Calculated properties

According to rev-vdW-DF2, the reaction Cu(hfac)(vtms)* → Cu(hfac)* + vtms* on Cu(111) (hfac: hexafluoroacetylacetonate, vtms: vinyltrimethylsilane, SiC5H12) (remark: this method puts whole depositions too far uphill) has a ΔE_r (each adsorbed species calculated separately) of 0.40 eV. At the B3LYP-D4/C-PCM level, the first Si-N cleavage intermediate (silicon nitride cluster model Si(NH₂)₃-NH₂, etchant HF, aqueous) (2 further explicit waters, etchant at 1 mol/L, associative path; at this point: adduct) shows a Si-N bond distance (bond to the leaving group) of 1.758 Å, a Si–F distance to the incoming group of 1.714 Å and a ∠(new bond, bond to LG) of 92 deg. At the r2SCAN level, a Nb substitutional on Al (NbAl) in alpha-aluminium oxide (R3̄c) (μ_tot(q = 0) = 2 μB, μ_tot(q = -1) = 3 μB) (remark: such energies were too low in their lab check) shows a vertical emission energy for radiative electron capture at charge state 0 of 0.71 eV, a vertical optical ionization energy, electron to the conduction band, initial charge state -1 of 2.87 eV, a vertical luminescence energy for valence-band hole capture, initial defect charge -1 of 4.28 eV and a vertical optical ionization energy, hole to the valence band, initial charge state 0 of 6.44 eV. According to r2SCAN, a N_3≡P configuration, P substituting for the dangling-bond Si, near the interface of Si₃N₄ on the polar Al₀.₂₅Ga₀.₇₅N faces (interface 2, Al₀.₂₅Ga₀.₇₅N (0001̄) (N face)/amorphous Si₃N₄, d = 1.0 Å into the Si₃N₄) (remark: one site in one model; one charge is only metastable; the glass itself may hold the carrier; the same calculation in HSE06 missed its lab check) has a (-1/-2) charge transition level above the VBM of Al₀.₂₅Ga₀.₇₅N of 3.36 eV. According to dielectric-dependent r2SCAN hybrid on r2SCAN geometries, Nb_Si at the 30° Shockley partial in cubic silicon (Si) (Fd3̄m) (Burgers vector 1/6⟨112⟩, line along ⟨110⟩, glide plane (111), core structure: glide set, with its core atoms paired along the line, one defect per 15.4 Å of line) (remark: the same calculation in r2SCAN missed its lab check) has a binding energy to the dislocation in charge state 0 (positive = attractive) of 1.23 eV. According to PBEsol ΔSCF on r2SCAN+rVV10 geometries, a surface Ta atom (bonded to 10 Ta, and to B and Cl of the adsorbate; 0.1 Å above the adsorbate-free surface's top heavy atom; Ta-Ta 2.77 to 3.38 Å, Ta-adsorbate B 2.59 Å, Ta-adsorbate Cl 2.66 Å) beside reacted BCl3 (split into BCl (on Ta) and 2 × Cl (on Ta)) on clean Ta(110) (surface coverage 0.81 nm⁻²) (remark: its lab check passed, but had no case like this; other products may be lower) has an E_B(Ta 4f7/2) (E_F = 0, calibrated to one experimental line) of 22.11 eV and a Ta 4f7/2 CLS relative to the substrate component of 0.54 eV. At the HSE06 level, a pair made of a F substitutional on O and a La substitutional on Hf (FO–LaHf) in o-hafnium dioxide (Pca2₁) (charge -1, spin 1/2, on the O site with 3 Hf at a mean 2.10 Å, about C1 symmetry, nucleus: La with 7 O at 2.20 to 2.77 Å and 1 F at 2.47 Å, part of the defect, 3.82 Å from the atom with the most spin) (remark: hardly checked against measurements for such a metal; this charge is never the stable one; the electron may be partly the host's own; the isotropic part lacks core polarization) shows a principal ¹³⁹La hyperfine coupling of smallest magnitude of 1.75 MHz, a ¹³⁹La A-tensor principal component (intermediate in magnitude) of 2.16 MHz and a largest-magnitude principal value of the ¹³⁹La hyperfine tensor of 4.35 MHz. At the level of a mean-field microkinetic model on RPBE//rev-vdW-DF2 (worse than guessing on published processes), thermal ALD cycle MoO₂I₂/purge/O₂/purge/H₂/purge for Mo growth on Mo(111) (doses: 10 Pa for 2 s then 100 Pa for 10 s then 100 Pa for 10 s, with 5 s purges) (remark: this model missed its lab check; a real surface may go on oxidising; saturation is unsure, as dense layers rebuild the surface; no growth of Mo, with solid Mo4O11 favoured; that may be false, as this functional puts deposition too far uphill; not yet steady) shows a net Mo gain per ALD cycle at a substrate temperature of 300 °C of 0.033 atoms/nm². According to r2SCAN+rVV10 on rescaled r2SCAN geometries, the I interstitial (Iᵢ) in orthorhombic iridium monosilicide (IrSi) (Pnma) (alternative low-energy site, I kicks out a host Si atom and occupies its site, coordinated by 6 Ir and 3 Si, 0.13 Å from the nearest ideal Si position, with host Si displaced off-lattice) (remark: not checked against measurements; the lowest interstitial has a host atom off its site, which may take a high barrier to reach; the small cell strains the interstitial, raising its energy) has a ZPE-uncorrected site energy measured from the r2SCAN-preferred iodine site (coordination of 6 Ir and 3 Si, host silicon displaced off the lattice sites) of 0.11 eV. At the LAK on r2SCAN geometries level, an O atom (bonded to 3 In at 2.03 to 2.20 Å) in amorphous ternary oxide containing indium and gallium in a mole ratio of 1 to 2 (melt-quench model no. 7, without defects) (remark: such values missed their lab check; a learned potential made the glass) shows a ¹⁷O quadrupolar coupling constant C_Q of 5.23 MHz. According to transition-state theory on HSE06-D3(BJ)//r2SCAN+rVV10 with a ωB97M-V cluster correction, the reaction O-Sn(NMe2)3* + H2 → O-SnH(NMe2)2* + HNMe2 (co-reactant's ligand exchange; following O-H* + Sn(NMe2)4 → O-Sn(NMe2)3* + HNMe2; the grafted Sn is bonded to one O of the surface) on α-cristobalite SiO2(101) with 4.9 single silanols per nm² (1.63 nm² cell) (remark: r2SCAN+rVV10 missed its lab check on barriers) has a log10 reaction rate (s⁻¹ per free site, from the gas, 1 Torr, 100 °C) of -8.7, a log10 reaction rate (s⁻¹ per free site, from the gas, 1 Torr, 200 °C) of -6.0, a log10 reaction rate (s⁻¹ per free site, from the gas, 1 Torr, 300 °C) of -4.3 and a log10 reaction rate (s⁻¹ per free site, from the gas, 1 Torr, 400 °C) of -3.1. According to r2SCAN on r2SCAN+rVV10 geometries, an O atom (bonded to O, and to Si of the surface; O-O 1.51 Å, O-surface Si 1.76 Å) of intact adsorbed O2 on dimerized (100) surface of Si₀.₅Ge₀.₅ with (2×1) periodicity and one chlorine atom adsorbed on each dimer atom (surface coverage 0.82 nm⁻²) (remark: one random arrangement of the alloy; at best metastable, as a reacted form is lower; a bond of the surface opens) has an initial-state Bader charge of O (no core hole) of -0.78 e.